DFT results

Formula & System & Method & Remark & log10 of the equilibrium site occupancy (fraction of sites) by the intact molecule at 250 °C, neglecting reactions \\
\hline
amorphous SiO2 with 4.1 OH per nm² & tetrakis(tert-butoxo)hafnium adsorbed on a full inhibitor layer of bis(dimethylamino)dimethylsilane (bound by SiMe2(NMe2)2 + H* → SiC4H12N* + C2H7N; 2.1 per nm²), 1.45 nm² cell, gas at 10 Pa & transition-state theory on rev-vdW-DF2//r²SCAN+rVV10 & not checked against measurements; crowded by its periodic images; one patch of a glass that a learned potential made; the slab has a lower form; with estimated vibrations & -9.6 \\
amorphous Si3N4 with 4.3 NH2 and 4.3 NH per nm² & (cyclopentadienyl)tris(dimethylamido)hafnium adsorbed on a full inhibitor layer of acetylacetone (enol) (bound by Hacac + NH2* → C5H7O2* + NH3; 3.4 per nm²), 1.16 nm² cell, gas at 10 Pa & transition-state theory on optB88-vdW//r²SCAN+rVV10 & not checked against measurements; one patch of a glass that a learned potential made; the slab has a lower form; with estimated vibrations & -9.0 \\
bare W(110) & (cyclopentadienyl)tris(dimethylamido)hafnium adsorbed on a full inhibitor layer of pyridine (bound by pyridine → C5H4N* + ½ H2; 4.7 per nm²), less one molecule per cell,, 1.48 nm² cell, gas at 10 Pa & transition-state theory on optB88-vdW//r²SCAN+rVV10 & not checked against measurements; with estimated vibrations & -5.2 \\
bare Ru(0001) & (cyclopentadienyl)tris(dimethylamido)hafnium adsorbed on a full inhibitor layer of trimethoxy(propyl)silane (bound by Si(nPr)(OMe)3 → SiC6H15O3* + ½ H2; 1.9 per nm²), less one molecule per cell,, 1.57 nm² cell, gas at 10 Pa & transition-state theory on r²SCAN+rVV10 & not checked against measurements; with estimated vibrations & -0.1 \\